Formula, Space group, Case, Functional, Remark, Result
η-carbide-type Ti4Ni2O, -, "Hf at the Ti position (16-fold site), 1/16 substitution", r2SCAN meta-GGA, -, D(E) averaged from about 0.4 eV below to about 0.4 eV above EF 0.731 states/eV per atom; spin polarization near the Fermi level 21.01 %; total spin moment per cell 11.42 μB; largest atomic spin magnetic moment 0.521 μB
W5Mo4 intermetallic, -, "(100)-oriented slab, about 9 Å thick, with tantalum in place of the outermost tungsten", HSEsol+SOC, doubtful, D(E) averaged from about 0.2 eV below to about 0.2 eV above EF 0.563 states/eV per atom
NpAl4, Imma, "(100) surface, 4.4 Å film", SOGGA, not the ground state, work function Φ 3.67 eV
M'-LuTaO4, P2/c, "V substituting for Ta, 1 in 4", WC, doubtful: it includes the strain energy of another functional's geometry, ΔE_sub 2.08 eV
ditungsten boride, I4/mcm, "Zr at the W position, 1/16 substitution", DFT (PBEsol), -, D(E) averaged from about 0.4 eV below to about 0.4 eV above EF 0.516 states/eV per atom
InGa5N6, C2, "(100) surface, 4.9 Å film", r2SCAN meta-GGA, -, ionisation energy 5.84 eV
NaCN4H3O, Pmma, "sheet, 2 layers", PBEsol+D3(BJ), -, electron affinity 1.88 eV
tin silicide (Sn3Si2), Cm, "neutral Sn vacancy defect (site 1 of 6), 30-atom simulation cell, Si-rich chemical potentials", r2SCAN+SOC, doubtful: it includes the strain energy of another functional's geometry, ΔEf 1.68 eV